DFT results

With TASK, we obtain for TiNiSi (F-43m) (ε_[001] = -1.2%, uniaxial) (remark: doubtful) an average electron effective mass of 0.89 m_0.